Zr₃MoCN₃ (space group P4/mmm)
functional: HSE06
elastic stiffness coefficient c33: 634.5 GPa
elastic stiffness coefficient c44: 150.3 GPa
Poisson's ratio from the Hill-averaged bulk and shear moduli: 0.255
polycrystalline longitudinal elastic wave velocity v_l: 8.134 km s⁻¹
polycrystalline shear wave velocity: 4.663 km s⁻¹
Debye temperature from elastic constants: 682.5 K

neptunium triiodide (space group P6₃/m)
functional: r2SCAN
remark: not the ground state; doubtful
elastic stiffness coefficient c33: 44.95 GPa
elastic stiffness coefficient c44: 23.46 GPa
Poisson's ratio from the Hill-averaged bulk and shear moduli: 0.281
polycrystalline longitudinal elastic wave velocity v_l: 2.247 km s⁻¹
polycrystalline shear wave velocity: 1.239 km s⁻¹
Debye temperature from elastic constants: 121.0 K

SrTeWO₆ (space group P3)
functional: PBEsol
elastic stiffness coefficient c33: 53.97 GPa
elastic stiffness coefficient c44: 34.36 GPa
Poisson's ratio from the Hill-averaged bulk and shear moduli: 0.296
polycrystalline longitudinal elastic wave velocity v_l: 4.009 km s⁻¹
polycrystalline shear wave velocity: 2.158 km s⁻¹
Debye temperature from elastic constants: 290.8 K

RbScSSe (space group R3m)
functional: HSE06
elastic stiffness coefficient c33: 91.31 GPa
elastic stiffness coefficient c44: 28.21 GPa
Poisson's ratio from the Hill-averaged bulk and shear moduli: 0.241
polycrystalline longitudinal elastic wave velocity v_l: 4.713 km s⁻¹
polycrystalline shear wave velocity: 2.752 km s⁻¹
Debye temperature from elastic constants: 307.0 K

Ru8Ni (space group I4/mmm)
functional: PBEsol
elastic stiffness coefficient c33: 510.9 GPa
elastic stiffness coefficient c44: 250.8 GPa
Poisson's ratio from the Hill-averaged bulk and shear moduli: 0.251
polycrystalline longitudinal elastic wave velocity v_l: 6.923 km s⁻¹
polycrystalline shear wave velocity: 3.992 km s⁻¹
Debye temperature from elastic constants: 560.1 K

CdH12TeO9 (space group R3)
functional: PBEsol
elastic stiffness coefficient c33: 56.90 GPa
elastic stiffness coefficient c44: 11.10 GPa
Poisson's ratio from the Hill-averaged bulk and shear moduli: 0.324
polycrystalline longitudinal elastic wave velocity v_l: 4.395 km s⁻¹
polycrystalline shear wave velocity: 2.244 km s⁻¹
Debye temperature from elastic constants: 358.2 K

MoTi₄N₅ (space group I4/mmm), fixed HfTi₄N₅ cell
functional: PBEsol
elastic stiffness coefficient c33: 549.6 GPa
elastic stiffness coefficient c44: 115.0 GPa
Poisson's ratio from the Hill-averaged bulk and shear moduli: 0.258
polycrystalline longitudinal elastic wave velocity v_l: 8.747 km s⁻¹
polycrystalline shear wave velocity: 4.998 km s⁻¹
Debye temperature from elastic constants: 772.6 K

Be2Zn2STe3 (space group R3m)
functional: HSE06
elastic stiffness coefficient c33: 125.3 GPa
elastic stiffness coefficient c44: 30.01 GPa
Poisson's ratio from the Hill-averaged bulk and shear moduli: 0.255
polycrystalline longitudinal elastic wave velocity v_l: 4.569 km s⁻¹
polycrystalline shear wave velocity: 2.621 km s⁻¹
Debye temperature from elastic constants: 303.4 K

tetragonal barium zirconium sulfide
functional: N12
elastic stiffness coefficient c33: 159.7 GPa
elastic stiffness coefficient c44: 24.71 GPa
Poisson's ratio from the Hill-averaged bulk and shear moduli: 0.300
polycrystalline longitudinal elastic wave velocity v_l: 5.230 km s⁻¹
polycrystalline shear wave velocity: 2.794 km s⁻¹
Debye temperature from elastic constants: 321.9 K

La2Pd2Sn (space group P4/mbm)
functional: PBEsol
elastic stiffness coefficient c33: 114.5 GPa
elastic stiffness coefficient c44: 38.08 GPa
Poisson's ratio from the Hill-averaged bulk and shear moduli: 0.337
polycrystalline longitudinal elastic wave velocity v_l: 3.838 km s⁻¹
polycrystalline shear wave velocity: 1.902 km s⁻¹
Debye temperature from elastic constants: 220.9 K

Li2HfF6 (space group P-31m)
functional: PBEsol
elastic stiffness coefficient c33: 118.2 GPa
elastic stiffness coefficient c44: 46.45 GPa
Poisson's ratio from the Hill-averaged bulk and shear moduli: 0.242
polycrystalline longitudinal elastic wave velocity v_l: 4.636 km s⁻¹
polycrystalline shear wave velocity: 2.703 km s⁻¹
Debye temperature from elastic constants: 401.5 K

TiNi₆Ge (space group P4/mmm)
functional: HSE06
elastic stiffness coefficient c33: 303.4 GPa
elastic stiffness coefficient c44: 130.0 GPa
Poisson's ratio from the Hill-averaged bulk and shear moduli: 0.293
polycrystalline longitudinal elastic wave velocity v_l: 6.283 km s⁻¹
polycrystalline shear wave velocity: 3.400 km s⁻¹
Debye temperature from elastic constants: 505.7 K

Y₂As (space group P4/nmm)
functional: PBEsol
elastic stiffness coefficient c33: 180.8 GPa
elastic stiffness coefficient c44: 46.30 GPa
Poisson's ratio from the Hill-averaged bulk and shear moduli: 0.229
polycrystalline longitudinal elastic wave velocity v_l: 4.872 km s⁻¹
polycrystalline shear wave velocity: 2.887 km s⁻¹
Debye temperature from elastic constants: 330.7 K

ordered Ta₀.₄Nb₀.₆ (space group I4/mmm), fixed Ta₂Mo₃ cell
functional: r2SCAN
elastic stiffness coefficient c33: 356.9 GPa
elastic stiffness coefficient c44: 45.44 GPa
Poisson's ratio from the Hill-averaged bulk and shear moduli: 0.399
polycrystalline longitudinal elastic wave velocity v_l: 5.048 km s⁻¹
polycrystalline shear wave velocity: 2.069 km s⁻¹
Debye temperature from elastic constants: 274.2 K
experimental value: unstrained Ta0.4Nb0.6 (alloy, Im-3m): Debye temperature 260 K

Hf₅Pt₄Au (space group P4/mmm)
functional: PBEsol
elastic stiffness coefficient c33: 195.1 GPa
elastic stiffness coefficient c44: 48.87 GPa
Poisson's ratio from the Hill-averaged bulk and shear moduli: 0.430

YSc₂As₃ (space group I4/mmm), fixed YSc₂Sb₃ cell
functional: PBEsol
elastic stiffness coefficient c33: 67.35 GPa
elastic stiffness coefficient c44: 36.21 GPa
Poisson's ratio from the Hill-averaged bulk and shear moduli: 0.135
polycrystalline longitudinal elastic wave velocity v_l: 4.228 km s⁻¹
polycrystalline shear wave velocity: 2.747 km s⁻¹
Debye temperature from elastic constants: 302.9 K

Ru₄Ni₅ (space group I4/mmm)
functional: r2SCAN
elastic stiffness coefficient c33: 410.5 GPa
elastic stiffness coefficient c44: 157.3 GPa
Poisson's ratio from the Hill-averaged bulk and shear moduli: 0.300
polycrystalline longitudinal elastic wave velocity v_l: 6.301 km s⁻¹
polycrystalline shear wave velocity: 3.366 km s⁻¹
Debye temperature from elastic constants: 490.0 K

Ag12Bi3Sn (space group P4/mmm)
functional: PBEsol
elastic stiffness coefficient c33: 112.3 GPa
elastic stiffness coefficient c44: 33.89 GPa
Poisson's ratio from the Hill-averaged bulk and shear moduli: 0.391
polycrystalline longitudinal elastic wave velocity v_l: 3.361 km s⁻¹
polycrystalline shear wave velocity: 1.424 km s⁻¹
Debye temperature from elastic constants: 178.8 K

ordered Sn₀.₁₂₅Si₀.₈₇₅ (space group P-4m2)
functional: r2SCAN
elastic stiffness coefficient c33: 150.4 GPa
elastic stiffness coefficient c44: 71.26 GPa
Poisson's ratio from the Hill-averaged bulk and shear moduli: 0.220
empirically predicted hardness H_V: 9.106 GPa
polycrystalline longitudinal elastic wave velocity v_l: 7.463 km s⁻¹
polycrystalline shear wave velocity: 4.472 km s⁻¹

NbIrCo (space group P6₃/mmc)
functional: PBEsol
elastic stiffness coefficient c33: 536.0 GPa
elastic stiffness coefficient c44: 107.1 GPa
Poisson's ratio from the Hill-averaged bulk and shear moduli: 0.309
polycrystalline longitudinal elastic wave velocity v_l: 5.724 km s⁻¹
polycrystalline shear wave velocity: 3.008 km s⁻¹
Debye temperature from elastic constants: 419.2 K

Ti₃TaZn₂C₂ (space group P3m1)
functional: r2SCAN
elastic stiffness coefficient c33: 234.1 GPa
elastic stiffness coefficient c44: 63.77 GPa
Poisson's ratio from the Hill-averaged bulk and shear moduli: 0.251
polycrystalline longitudinal elastic wave velocity v_l: 6.004 km s⁻¹
polycrystalline shear wave velocity: 3.460 km s⁻¹
Debye temperature from elastic constants: 476.5 K

SiS2 (space group P42/nmc), on the lattice of GeS2
functional: r2SCAN+D3(BJ)
elastic stiffness coefficient c33: 19.56 GPa
Poisson's ratio from the Hill-averaged bulk and shear moduli: 0.176

Nb₈Au (space group I4/mmm)
functional: PBEsol
elastic stiffness coefficient c33: 274.6 GPa
elastic stiffness coefficient c44: 52.88 GPa
Poisson's ratio from the Hill-averaged bulk and shear moduli: 0.372
polycrystalline longitudinal elastic wave velocity v_l: 5.125 km s⁻¹
polycrystalline shear wave velocity: 2.310 km s⁻¹
Debye temperature from elastic constants: 298.9 K

CsHF2 (space group P63/mmc)
functional: PBEsol
elastic stiffness coefficient c33: 27.34 GPa
elastic stiffness coefficient c44: 0.90 GPa
Poisson's ratio from the Hill-averaged bulk and shear moduli: 0.430